First-principles data

GeZn2O3 (#8) | GGA-PBEsol | electron effective mass 0.46 m0
Ga2Al2N2AsP (P2), +1.5% biaxial strain in the (001) plane, other dimensions held | GGA-PBE | energy relative to the unstrained structure 5.111 meV/atom | half-trace of the in-plane stress tensor (compression negative) 3.288 GPa
RuCuAl2 (#123), under biaxial strain of -2% in the (100) plane | PET-OMat-S (machine-learned potential) | cell volume per atom 13 Å³ per atom
CsCl-type AuCd, under biaxial strain of +1% in the (110) plane | r2SCAN+rVV10 | density of states within about 0.2 eV of the Fermi energy 0.238 states/eV per atom | average electron speed at the Fermi level 15.71 10⁵ m/s
HfTa3C4 (C2/m) | TPSS (remark: doubtful: it includes the strain energy of another functional's geometry) | formation energy -0.8 eV atom⁻¹
Hg5S4Se (#119) | Stillinger-Weber (force field) | min. optical phonon freq. at Γ (imag. as negative) 40.18 cm-1
GePbO2 (#99), under an applied pressure of 3 GPa | GGA-PBEsol | cell volume per atom 15 Å³ per atom
MgZn4O5 (#160), under biaxial strain of +2% in the (10-10) plane | GGA-PBEsol | lattice parameter c 40.19 Å | mass per unit volume 5.039 g cm⁻³ | average distance from each atom to its closest neighbor 1.983 Å | shortest Zn–neighbor distance in the first coordination shell 1.985 Å | distance from Zn to its farthest first-shell neighbor 1.995 Å | strain perpendicular to the (10-10) plane -2.201 %
In2Ga3P5 (#160) | PET-MAD-S 1.6 (machine-learned potential) | c44 35.78 GPa | isotropic Poisson ratio (VRH) 0.262 | H_V (empirical estimate) 6.158 GPa | longitudinal sound velocity v_l (polycrystalline) 5.361 km s⁻¹ | transverse sound velocity v_t of the polycrystalline aggregate 3.044 km s⁻¹ | Debye temperature Θ_D from the average sound velocity 357.4 K
CsSr2AsCl2 (#187) | PW91 | electron effective mass 0.28 m0
W2CrTeO12 (#44) | GGA-PBEsol (remark: doubtful) | directional harmonic mean hole mass ⟨1/m_h*⟩⁻¹ 2.433 m0
Sc3GaO6 (#146), under biaxial strain of -3% in the (11-20) plane | r²SCAN | lattice parameter c 13.64 Å | mass per unit volume 4.599 g cm⁻³ | average distance from each atom to its closest neighbor 1.991 Å | shortest Sc–neighbor distance in the first coordination shell 2.016 Å | distance from Sc to its farthest first-shell neighbor 2.220 Å | strain perpendicular to the (11-20) plane 2.573 %
Hf2ZrNbO8 (#25), under biaxial strain of +0.75% in the (001) plane | revTPSS (remark: doubtful) | density of states within about 0.4 eV of the Fermi energy 0.251 states/eV per atom
SnSe, atomically thin sheet, both in-plane lattice constants changed by +4.5% | GGA-PBEsol | average distance from each atom to its closest neighbor 2.681 Å | distance between the outermost atomic planes 2.680 Å | shortest Se–neighbor distance in the first coordination shell 2.681 Å | distance from Se to its farthest first-shell neighbor 3.365 Å
MnZn3 (P4/mmm) | GGA-PBE | density of states within about 0.4 eV of the Fermi energy 0.398 states/eV per atom | maximum spin magnetic moment on a single atom 3.378 Bohr magnetons; vs experiment: MnZn3 (α): ordered moment = 2.5 μB (for Mn, neutron diffraction)
2H-CuGaO2 (#194) | GGA-PBE | min. optical phonon freq. at Γ (imag. as negative) 50.80 cm-1